Calculated properties

We ran LAK on r2SCAN geometries on an O atom (bonded to 1 In and 3 Zn; 3.21 Å from the defect) at an O vacancy holding one H (charge +1; as H on metal; the missing O was bonded to 1 In and 2 Zn; nearest metals Zn at 1.9 Å, In at 2.0 Å, Zn at 2.0 Å, In at 3.2 Å and Zn at 3.3 Å) in amorphous In-Zn oxide (In:Zn = 1:2) (remark: such values missed their lab check; a learned potential made the glass) and found that its C_Q(¹⁷O) is -2.42 MHz.
We ran RPBE on rescaled rev-vdW-DF2 geometries on a single Ge dopant replacing a host atom 1.2 Å under the Rh(110) surface (remark: the same calculation in rev-vdW-DF2 missed its lab check on pure metals) and found that its formation energy of substitutional Ge on the Rh site (referenced to the elemental solids) is -1.15 eV and its segregation energy ΔE_seg referenced to a like site 5.2 Å beneath the surface (negative values favour this site) is -0.40 eV.
We ran r2SCAN ΔSCF on r2SCAN+rVV10 geometries on an N atom (bonded to 2 H and C, and to Si of the surface) of intact adsorbed aniline on adsorbate-free β-Si₃N₄(0001) (coverage 0.67 per nm²) (remark: its lab check passed, but had no case like this; the surface is metastable, as it has a lower form) and found that its N 1s core-level binding energy (CLBE, from the surface's pre-adsorption vacuum level, aligned to one measured peak) is 407.32 eV, its N 1s binding energy shift relative to the substrate peak is 4.68 eV, its N 1s initial-state shift vs. the substrate line is 3.79 eV and its screening component of the substrate-referenced nitrogen 1s binding-energy shift is 0.89 eV.
We ran r2SCAN on a N–Ta defect pair (NO–TaSn) in rutile tin(IV) oxide (charge 0, atom: Ta with 1 N at 1.89 Å and 5 O at 2.01 to 2.15 Å, part of the defect) and found that its ground-state Bader charge of Ta is 2.86 e.
We ran r2SCAN+rVV10 on the 180° domain wall on the (101̄0) plane in wurtzite Ga₀.₆₆₇In₀.₃₃₃N (the zigzag inversion boundary IDB*, one random arrangement of 216 sites) and found that its average bond length of Ga in the domain interior is 1.962 Å, its average bond length of In in the domain interior is 2.129 Å, its average bond length of Ga at the domain wall is 1.957 Å and its average bond length of In at the domain wall is 2.125 Å.
When SiH₃CH₂CHCH₂* dissociation to SiH₂CH₂CHCH₂* + H* on Si-terminated IrSi(011) (cell axes ordered b < a < c) is calculated with optB88-vdW//rev-vdW-DF2 (remark: the same calculation in rev-vdW-DF2 missed its lab check; it probably has a faster way to split), the ETS relative to the gas-phase reactant is -0.79 eV.
When gas-phase elimination of atomic chlorine from SeOCl⁺ yielding SeO⁺ is calculated with ωB97M-V//ωB97X-D3(BJ) (remark: not checked against measurements), the ΔE of dissociation at 0 K is 2.71 eV.
We ran PBEsol ΔSCF on r2SCAN geometries on a vacancy–H defect pair (V(Ga)–Hᵢ) in monoclinic indium gallium zinc oxide (InGaZnO₄) [P2/m] (Ga and Zn ordered in rows, charge -2, atom: O with 1 Ga at 1.81 Å and 2 Zn at 1.90 to 2.02 Å, 2.1 Å from the defect) (remark: such values missed their lab check) and found that its O 1s core-level shift relative to the same site in the perfect crystal is -1.67 eV and its O 1s core-level shift with respect to the site-averaged pristine bulk value is -1.40 eV.
When the reaction Si-N + HF → Si-F + H-N of one molecule with one Si-N bond in amorphous SiN:H network in which H makes up 20% of the atoms (Si₄₄N₆₂H₂₆ cell) (at one 1.76 Å bond picked as typical, with the attacked Si bonded to 4 N, and the leaving N to 1 H and 2 Si at angles of 103° and 121° to the bond) is calculated with r2SCAN+rVV10 (remark: this method missed its lab check on reaction energies; the glass is a bond-switching model; the attacked bond doesn't fully break), the ΔE_rxn (vs. free molecule + empty glass, negative = favourable) is 0.06 eV.
When an O atom (neighbours Ga at 1.88 Å (which has 4 O), In at 2.06 Å (6 O), In at 2.10 Å (5 O)) in indium gallium oxide (amorphous, 3 In per 1 Ga) (defect-free, quenched sample 4, 1 eV broadening, energy scale calibrated to ZnO's measured peak) is calculated with LAK with a full core hole on r2SCAN geometries (remark: such values missed their lab check; a learned potential made the glass), the O K-edge XANES onset energy at σ = 0.25 Mb is 531.92 eV, the spectral centroid Ec of the oxygen K-edge absorption in the range 528 to 548 eV is 538.49 eV, the position of the 1st of 2 absorption peaks at the O K edge is 533.8 eV and the O K-edge absorption peak energy (2nd of 2 peaks) is 537.1 eV.
We ran r2SCAN+rVV10 on a free-standing Hf₀.₅Zr₀.₅O₂ slab (parent phase: polar orthorhombic Pca21, orientation: (101), cation layers: 8) (polar axis c, Hf and Zr in alternate planes, with 2 H2O taken up on each face per 37 Å² cell) (remark: not checked against measurements) and found that its energy of the parent bulk crystal relative to the bulk monoclinic (P21/c) phase is 38.7 meV per cation.
When the first transition state in the aqueous cleavage of the Si-O bond of Si(OH)3-OSiF3 (a cluster model of SiO2) by acid hydrolysis with H3O⁺ (3 further explicit waters, etchant at 1 mol/L, associative path; at this point: Si-O forms) is calculated with B3LYP-D4/C-PCM, the distance between the central Si and the leaving O is 1.684 Å, the abs(ν_imag) is 136 cm^-1, the Si···O distance for the bond being formed is 2.355 Å and the forming bond–leaving group bond angle is 178 °.
We ran r2SCAN on a Ga atom (bonded to 5 O at 1.83 to 2.15 Å) (the lower in coupling of 2 such) in amorphous Ga₂O₃ (a-Ga₂O₃) (defect-free, quenched sample 2) (remark: such values missed their lab check; a learned potential made the glass) and found that its ⁷¹Ga quadrupolar coupling constant C_Q is -21.3 MHz and its asymmetry parameter of the nuclear quadrupole interaction is 0.66.
When an O atom (bonded to 4 In; 2.70 Å from the defect) at an O vacancy holding one H (charge +1; as H on metal; the missing O was bonded to 3 In and 1 Ga; nearest metals In at 2.2 Å, In at 2.2 Å, In at 2.3 Å, Ga at 2.4 Å and In at 3.1 Å) in amorphous 4:1:1 indium-gallium-zinc oxide is calculated with LAK on r2SCAN geometries (remark: such values missed their lab check; a learned potential made the glass), the C_Q(¹⁷O) is -2.15 MHz.
When ring-C6 adsorbed on Ni/Si-terminated NiSi(111) (ring-C6: a ring of bare carbon atoms) is calculated with r2SCAN+rVV10//rev-vdW-DF2 (remark: the same calculation in rev-vdW-DF2 missed its lab check; the surface itself rearranges), the E_form using CH₄ gas and H₂ gas as references is 11.38 eV.
When CF₃C(O)CCOH on Ir(211) is calculated with r2SCAN+rVV10//rev-vdW-DF2 (remark: the same calculation in rev-vdW-DF2 missed its lab check), the Ead (negative = bound) is -4.97 eV and the formation energy relative to H₂O(g), CH₄(g), HF(g) and H₂(g) is 6.15 eV.
When the surface reaction Al(CH₃CH(CH₂)CH₃)3I(ads) → Al(CH₃CH(CH₂)CH₃)3(ads) + I(ads) on Al₃Ti(110) with Al termination is calculated with optB88-vdW//rev-vdW-DF2 (remark: this method puts whole depositions too far uphill), the ΔEr (each adsorbed species calculated separately) is -0.02 eV.
When the gas-phase reaction SnCl3(SMe) → SnCl3 + SMe is calculated with a collision-limit estimate on r2SCAN-D4//PBE0-D3(BJ) (remark: not checked against measurements), the log10 of an upper bound on the high-pressure rate constant in s⁻¹ at 200 °C is -9.1, the log10 of an upper bound on the high-pressure rate constant in s⁻¹ at 300 °C is -4.3 and the log10 of an upper bound on the high-pressure rate constant in s⁻¹ at 400 °C is -0.9.
We ran HISS on near-interfacial V_O in an amorphous HfO₂/InGaZn₄O₇ bilayer, both layers amorphous (2.9 Å into the amorphous InGaZn4O7 from interface 2, total charge +2, reaction: H in the O vacancy + H on a nearby anion → the vacancy + H2) (remark: one path at one site in one model; not checked against measurements) and found that its reverse reaction barrier is 0.13 eV.
We ran r2SCAN+rVV10 on the reaction MoCp2H2 → MoH(C5H5)2* + H* (MoCp2H2 = bis(cyclopentadienyl)dihydridomolybdenum) on hydroxylated (1̄11) surface of monoclinic ZrO₂, with 4.5 bridging OH groups per nm² (1.33 nm² cell) (remark: not checked against measurements) and found that its reaction energy to the adsorbed products relative to the separated reactants (annealed surface) is -0.10 eV.
When an In atom (bonded to 5 O; 3.63 Å from the defect) at an O vacancy (charge 0; the missing O was bonded to 3 In; nearest metals In at 1.8 Å, In at 2.3 Å, In at 2.3 Å, In at 3.1 Å and In at 3.6 Å) in amorphous 10:1:1 indium-gallium-zinc oxide is calculated with HSE06 on r2SCAN geometries (remark: such values missed their lab check, which had only other elements; a learned potential made the glass; it may ionize in a larger cell), the ¹¹⁵In C_Q is -132 MHz.
When an N dangling bond (backed by three Ga) with added F near the interface of Al2O3 on GaN(0001) (1.3 Å into the GaN from interface 2, the N face, (000-1), of GaN against Al2O3) is calculated with TASK (remark: one site in one model; shallow levels aren't counted; a lower structure may be missing; the passivant doesn't stay bonded at the defect; the defect moves or rebonds away from this site), the energetically favoured charge state with EF at the top of the GaN valence band is 0.00 e and the stable charge state for the Fermi level at the GaN conduction band minimum is -2 e.
We ran a collision-limit estimate on PBE0-D3(BJ) on the gas-phase reaction IrF3 → IrF2 + F (remark: not checked against measurements) and found that its log10 of an upper bound on the high-pressure rate constant in s⁻¹ at 200 °C is -17.6, its log10 of an upper bound on the high-pressure rate constant in s⁻¹ at 300 °C is -11.8 and its log10 of an upper bound on the high-pressure rate constant in s⁻¹ at 400 °C is -7.7.
We ran B3LYP-D4/C-PCM on the first intermediate in the aqueous cleavage of the Si-N bond of SiF3-N(SiH3)2 (a cluster model of silicon nitride) by water (3 further explicit waters, in pure water, associative path; at this point: adduct) and found that its distance between the central Si and the leaving N is 1.740 Å, its new-bond length d(Si–O) is 1.692 Å and its entering group–reaction centre–leaving group bond angle is 122 °.